DFT results

Q: What does r2SCAN meta-GGA give for NiAs-type AlAs (P6₃/mmc)?
A: The phonon-limited resistivity at 300 K along the most conductive direction (r2SCAN, with any spin-orbit correction) is 29.29 μΩ cm.

Task: estimate the r²SCAN+U result for LaMoO₄ (C2/c).
Answer: calculated Kane parameter E_p for the transition across the lowest direct bandgap 0.00 eV, calculated blueshift of the optical absorption onset from the electronic band gap 0.74 eV, optical birefringence at 589 nm 0.201 and 589 nm refractive index 2.38

Task: estimate the r2SCAN meta-GGA result for NbCu3 (P4/nmm).
Answer: net spin moment 0.00 μ_B/atom

Task: estimate the perturbation theory (r²SCAN) result for YPtSb (F4̄3m) (temperature: 300, bands: hse06, carriers: holes, doping: 19).
Answer: ε_∞ used in AMSET 17.9

Task: estimate the r2SCAN meta-GGA result for the (021) surface of Co3P (Cmcm).
Answer: workfunction 4.07 eV

Q: What does HSE06 hybrid DFT give for Mg11CdO12 (P4/mmm)?
A: The calculated band gap is 2.93 eV.

Task: estimate the r2SCAN meta-GGA result for the (20-1) surface of Zn3Te2S (P21).
Answer: ionisation energy 5.72 eV

Q: What does r2SCAN meta-GGA give for Hf₃NbN₄ (Cmmm)?
A: The formation energy per atom is -1.71 eV/atom.

Task: estimate the a fit to the RPA's screening (on r²SCAN's bands) result for Mg₃P₂ (Pn3̄m).
Answer: inverse screening length μ 1.15 Å⁻¹

Task: estimate the r²SCAN+U result for NaCuMgTiO₄ (P2₁/m).
Answer: static k value 36.3

Q: What does Boltzmann equation in PET-MAD, on a structure that the potential relaxed and DFT didn't give for Li₂MgSiS₄ (I4̄2m) (temperature: 300)?
A: The off-diagonal share of the lattice thermal conductivity at 300 K in an MLIP-based BTE calculation is 1.24 %, the four-phonon scattering fraction for heat-carrying phonons at 300 K (BTE, MLIP) is 11.4 %, the phonon mean-free-path at a normalised accumulated thermal conductivity of 0.5 at 300 K (Peierls–Boltzmann equation, ML interatomic potential) is 74.3 nm, the lattice thermal conductivity κ_a at 300 K (Boltzmann transport, ML potential) is 16.38 W/m-K, the lattice thermal conductivity along the b axis at 300 K from the Boltzmann transport equation with a machine-learning potential is 16.38 W/m-K and the κ_ph ∥ c (300 K, BTE, ML potential) is 10.29 W/m-K.

Q: What does r²SCAN+D4 give for W₂Si₃As₃S₄ (P312)?
A: The crystal density is 5.22 g/cm³ and the formation energy with respect to competing phases is 24 meV atom⁻¹.